Compound, Symmetry, System, Method, Remark, E_form [eV]
AlGa3N3P, #6, "neutral N interstitial, 32-atom supercell, elemental reference states", DFT-r2SCAN, -, 2.60
Y4SiSbTe2, #10, "neutral Si interstitial, 32-atom supercell, elemental reference states", r2SCAN+rVV10+SOC, doubtful: it includes the strain energy of another functional's geometry, 2.16
Al6RhBa, #123, "neutral Al vacancy defect (next to 3 Al and 2 Rh), 32-atom supercell, elemental reference states", PET-MAD-S 1.6 (machine-learned potential), -, 2.33
Zn3AuPd2, #123, "neutral Au on the Pd site, 24-atom supercell, elemental reference states", r2SCAN-L, doubtful: it includes the strain energy of another functional's geometry, 0.83
RhNaK2H6, #164, "neutral K interstitial, 30-atom supercell, elemental reference states", DFT-r2SCAN, -, 1.44
GaAl6P7, R3, "neutral Cu interstitial, 28-atom cell, from the pure elements", vdW-DF2, -, 2.72
AgPd3La2P4, #115, "neutral Pd on the Ag site, 40-atom supercell, elemental reference states", DFT-PBEsol, -, -1.11
YAsTe, #129, "neutral As vacancy defect, 48-atom supercell, elemental reference states", DFT (LDA), doubtful: it includes the strain energy of another functional's geometry, 1.47
ZnAgAu2Sc2Mg2, #115, "neutral Mg vacancy defect, 32-atom supercell, elemental reference states", r2SCAN+SOC, doubtful: it includes the strain energy of another functional's geometry, 1.73
Pd2Mo, #139, "neutral O interstitial defect, 27-atom cell, Pd-rich growth conditions", DFT-r2SCAN, -, -0.64
Al2Cu3Au, #15, "neutral Al vacancy defect, 48-atom supercell, elemental reference states", DFT-HSE06, doubtful: it includes the strain energy of another functional's geometry, 1.34
AgAu2Pd9, #123, "neutral Pd vacancy defect (site 4 of 4), 24-atom supercell, elemental reference states", r2SCAN-L, doubtful: it includes the strain energy of another functional's geometry, 0.93